monoclinic HfTiW<sub>2</sub>As<sub>4</sub> in Cm | LAK | calculated energy band gap: 0.00 eV
rhombohedral calcium nitride hydride in R-3m | HSE | calculated energy band gap: 2.99 eV
Fr2ThI6 in P-3m1, (10-10) surface, 21.8 Å film | HISS | calculated energy band gap: 4.44 eV
trigonal Ta<sub>2</sub>WMoC<sub>4</sub> in P3m1 | HSE | calculated energy band gap: 0.00 eV
tetragonal TiNbRu<sub>2</sub> in P4/mmm | GAM | calculated energy band gap: 0.00 eV
rhombohedral La<sub>2</sub>SeF<sub>2</sub>Cl<sub>2</sub> in R-3m, isolated sheet, layer count 2 | HSE06+D3 | calculated energy band gap: 3.76 eV
trigonal AlSiO<sub>3</sub>(10-10) surface in P-31m, d<sub>slab</sub> = 12.3 Å | r²SCAN | calculated energy band gap: 4.39 eV
tetragonal ordered PbS<sub>0.6</sub>Se<sub>0.4</sub>(110) surface in I4/mmm, d<sub>slab</sub> = 9.0 Å | HSE | calculated energy band gap: 1.39 eV